First-principles data

1. Ca2Cu (Pnma): r²SCAN+rVV10 free-carrier plasma frequency 3.43 eV, root-mean-square Fermi velocity 4.50 ×10⁵ m/s, ρλ 20.2 ×10⁻¹⁶ Ω m², min. plasma freq. 3.21 eV, largest intraband plasma frequency 3.54 eV, product of bulk resistivity and mean free path (ρ_0λ) along the optimal axis 18.2 ×10⁻¹⁶ Ω m²
2. Ca6AgAl2 (Immm): r2SCAN meta-GGA free-carrier plasma frequency 2.21 eV, root-mean-square Fermi velocity 2.65 ×10⁵ m/s, ρλ 30.4 ×10⁻¹⁶ Ω m², min. plasma freq. 1.70 eV, largest intraband plasma frequency 2.61 eV, product of bulk resistivity and mean free path (ρ_0λ) along the optimal axis 24.0 ×10⁻¹⁶ Ω m²
3. Al₄Ba₇Si₉ (Fmm2): r2SCAN meta-GGA free-carrier plasma frequency 1.31 eV, root-mean-square Fermi velocity 2.53 ×10⁵ m/s, ρλ 80.4 ×10⁻¹⁶ Ω m², min. plasma freq. 0.94 eV, largest intraband plasma frequency 1.80 eV, product of bulk resistivity and mean free path (ρ_0λ) along the optimal axis 47.0 ×10⁻¹⁶ Ω m²
4. La₄SiPS₂ (P2/m): r²SCAN+rVV10 free-carrier plasma frequency 3.29 eV, root-mean-square Fermi velocity 6.44 ×10⁵ m/s, ρλ 29.3 ×10⁻¹⁶ Ω m², min. plasma freq. 3.27 eV, largest intraband plasma frequency 3.32 eV, product of bulk resistivity and mean free path (ρ_0λ) along the optimal axis 28.8 ×10⁻¹⁶ Ω m²
5. Zn₃Pt₄Fe (Pmma): r2SCAN meta-GGA free-carrier plasma frequency 5.27 eV, root-mean-square Fermi velocity 6.82 ×10⁵ m/s, ρλ 13.8 ×10⁻¹⁶ Ω m², min. plasma freq. 4.51 eV, largest intraband plasma frequency 5.79 eV, product of bulk resistivity and mean free path (ρ_0λ) along the optimal axis 11.3 ×10⁻¹⁶ Ω m²
6. AlCuNi₂ (Cmmm): r2SCAN meta-GGA free-carrier plasma frequency 5.37 eV, root-mean-square Fermi velocity 5.89 ×10⁵ m/s, ρλ 10.3 ×10⁻¹⁶ Ω m², min. plasma freq. 4.19 eV, largest intraband plasma frequency 6.74 eV, product of bulk resistivity and mean free path (ρ_0λ) along the optimal axis 6.81 ×10⁻¹⁶ Ω m²
7. PdNi₂Te₆ (P-31m): r²SCAN+rVV10 free-carrier plasma frequency 4.24 eV, root-mean-square Fermi velocity 5.67 ×10⁵ m/s, ρλ 17.1 ×10⁻¹⁶ Ω m², min. plasma freq. 4.23 eV, largest intraband plasma frequency 4.26 eV, product of bulk resistivity and mean free path (ρ_0λ) along the optimal axis 16.4 ×10⁻¹⁶ Ω m²
8. La6Ru3Au (P21/m): r2SCAN meta-GGA free-carrier plasma frequency 1.93 eV, root-mean-square Fermi velocity 2.52 ×10⁵ m/s, ρλ 36.3 ×10⁻¹⁶ Ω m², min. plasma freq. 1.84 eV, largest intraband plasma frequency 2.09 eV, product of bulk resistivity and mean free path (ρ_0λ) along the optimal axis 31.3 ×10⁻¹⁶ Ω m²